DFT results

Mg₃Y₃Au₂Ga (P6̄2m), (101̄0) slab, slab thickness = 19.7 Å by PBEsol => surface energy per unit area 1.35 J m-2
ZrPd₄Al₃ (R3̄m), (101̄0) slab, slab thickness = 3.8 Å by EAM (force field) => surface energy per unit area 1.58 J m-2
V₅Mo₄Rh (P4/mmm), (101) slab, slab thickness = 5.9 Å by PBEsol => surface energy per unit area 3.30 J m-2
CoNi2Cu (I4/mmm), (100) surface, 3.5 Å film by EAM (force field) => surface energy per unit area 1.86 J m-2
LaNiAl₄Ge₂ (R3̄m), (101̄0) slab, slab thickness = 3.6 Å by HSE06 (remark: doubtful: it includes the strain energy of another functional's geometry) => surface energy per unit area 1.43 J m-2
In₄GaAs₃Sb₂ (R3m), (112̄0) slab, slab thickness = 4.4 Å by HSE12+SOC (remark: doubtful: it includes the strain energy of another functional's geometry) => surface energy per unit area 0.36 J m-2
IrPt₃ (P4/nmm), (100) slab, slab thickness = 5.5 Å by PET-OMat-S (machine-learned potential) => surface energy per unit area 1.69 J m-2
BaCa₆ (R3̄), (101̄0) slab, slab thickness = 4.7 Å by PET-MAD-S 1.6 (machine-learned potential) => surface energy per unit area 0.50 J m-2
Ti₅Nb (Amm2), (010) slab, slab thickness = 8.2 Å by PBEsol => surface energy per unit area 2.01 J m-2
BaCaPb (Pnma), (001) slab, slab thickness = 9.6 Å by r2SCAN => surface energy per unit area 0.56 J m-2
Cd₂HgSe₂Te (Cm), (010) slab, slab thickness = 11.0 Å by HSE06 => surface energy per unit area 0.22 J m-2
ZrNi2Sn (Fm-3m), (110) surface, 11.0 Å film by r2SCAN => surface energy per unit area 1.59 J m-2
Ti₂V₃Si₄ (P2₁/c), (100) slab, slab thickness = 12.1 Å by PBEsol => surface energy per unit area 2.36 J m-2
α-AgVO3 (C2/c), (001) surface, 7.9 Å film by r2SCAN+D3(BJ) (remark: doubtful: it includes the strain energy of another functional's geometry) => surface energy per unit area 0.63 J m-2
W₅Ag₃ (Immm), (100) slab, slab thickness = 8.3 Å by PET-OMat-S (machine-learned potential) => surface energy per unit area 2.36 J m-2
Rh4Zn3Sb (I4/mmm), (100) surface, 4.3 Å film by LDA (remark: doubtful: it includes the strain energy of another functional's geometry) => surface energy per unit area 2.10 J m-2
Mg₂FeGa₃ (Cmcm), (110) slab, slab thickness = 9.0 Å by optPBE-vdW (remark: doubtful: it includes the strain energy of another functional's geometry) => surface energy per unit area 0.83 J m-2
Ru₄FeAl₅ (P4/mmm), (110) slab, slab thickness = 8.4 Å by MACE-MPA-0 (machine-learned potential) => surface energy per unit area 2.09 J m-2
PdAu2In (I-4m2), (100) surface, 10.3 Å film by PBEsol => surface energy per unit area 1.20 J m-2
Mg₂YAs₂ (P3̄m1), (112̄0) slab, slab thickness = 10.7 Å by r2SCAN+D3(BJ)+SOC (remark: doubtful: it includes the strain energy of another functional's geometry) => surface energy per unit area 1.12 J m-2
In₂Ga₂STe₃ (R3m), (112̄0) slab, slab thickness = 10.4 Å by HISS (remark: doubtful: it includes the strain energy of another functional's geometry) => surface energy per unit area 0.07 J m-2
MgCd₂Hg₂S₅ (I4̄m2), (100) slab, slab thickness = 8.3 Å by r2SCAN => surface energy per unit area 0.40 J m-2
AlZrTaO₆ (P4₂nm), (100) slab, slab thickness = 9.3 Å by PBEsol => surface energy per unit area 1.25 J m-2
NaVF₄ (P2₁/c), (001) slab, slab thickness = 3.7 Å by r2SCAN => surface energy per unit area 0.45 J m-2
Ti2NbIn (P4/mmm), (110) surface, 9.4 Å film by MACE-MPA-0 (machine-learned potential) => surface energy per unit area 1.57 J m-2
VPt₃ (P2₁/m), (100) slab, slab thickness = 9.4 Å by r2SCAN+rVV10 => surface energy per unit area 2.37 J m-2
Pd₇Cu₅ (C2/m), (100) slab, slab thickness = 3.6 Å by r2SCAN => surface energy per unit area 1.82 J m-2
Sr₂Cu₃Al₆ (P6̄2m), (101̄0) slab, slab thickness = 13.4 Å by HSEsol+SOC (remark: doubtful: it includes the strain energy of another functional's geometry) => surface energy per unit area 0.91 J m-2
HfZrAsP (P6̄m2), (112̄0) slab, slab thickness = 7.4 Å by PBEsol => surface energy per unit area 1.86 J m-2
PuOBr (P4/nmm), (100) slab, slab thickness = 8.1 Å by r2SCAN (remark: doubtful: it includes the strain energy of another functional's geometry) => surface energy per unit area 0.71 J m-2
Pt₄AuCu (P4/mmm), (110) slab, slab thickness = 5.9 Å by vdW-DF3-opt2 (remark: doubtful: it includes the strain energy of another functional's geometry) => surface energy per unit area 2.05 J m-2
Mg₂NiSi (P6₃/mmc), (101̄0) slab, slab thickness = 7.1 Å by r2SCAN+rVV10 (remark: doubtful: it includes the strain energy of another functional's geometry) => surface energy per unit area 1.63 J m-2